formula; system; method; remark; result
SrSnO₃ with the perovskite structure; (111) film at -2% biaxial strain, space group P21/c, pseudocubic axes a ≤ b ≤ c, single domain at 0 K and fixed strain; r2SCAN+rVV10 with PBEsol's Born charges and ε∞; not checked against measurements; "mean zero-frequency dielectric permittivity ε(0) 14.6; static relative permittivity along the film normal 15.9; zero-frequency relative permittivity along a 14.6; static dielectric tensor component εbb 14.6; static k value in the c direction 14.6"
tetragonal P42/nmc Hf₀.₅Zr₀.₅O₂ with Ce substituting 6.25% of the cations; clamped to the polar phase's (111) plane at 0% biaxial strain, in its own lowest orientation, one quasi-random Hf15Zr15Ce2O64 cell; r2SCAN+rVV10; "this method missed its lab check; functionals disagree widely"; "one third of the trace of the static dielectric tensor at fixed strain 60.8; zero-frequency out-of-plane permittivity, strain-clamped, with the fourfold axis roughly 55° from the film normal 66.0; lowest eigenvalue of the clamped static dielectric tensor 19.0; middle eigenvalue of the static dielectric tensor at fixed strain 71.2; largest principal static εr at constant strain 92.2"
rutile TiO₂ with 2 Pb_Ti and 2 V_O per 8-f.u. cell; lowest arrangement found, stress-free, space group Cm, the ideal rutile cell's axes a ≤ b, single domain at 0 K and fixed strain; LDA; "the same calculation in r2SCAN+rVV10 missed its lab check; the rutile cell is probably only metastable; the rutile cell is partly reconstructed; the cell is polar, so this may be a frozen ferroelectric's response; undoped rutile TiO2 comes out much too soft"; "mean zero-frequency dielectric permittivity ε(0) 54.0; zero-frequency relative permittivity along a 60.5; static dielectric tensor component εbb 60.5; static k value in the c direction 41.1"
SrHfO₃ (perovskite, 8 f.u.) with 1 Sc-for-Hf and 1 Ta-for-Hf substitutions; lowest arrangement found, stress-free, space group P-1, pseudocubic axes a ≤ b ≤ c, single domain at 0 K and fixed strain; PBEsol; the same calculation in r2SCAN+rVV10 missed its lab check; "mean zero-frequency dielectric permittivity ε(0) 32.7; zero-frequency relative permittivity along a 32.1; static dielectric tensor component εbb 33.3; static k value in the c direction 32.7"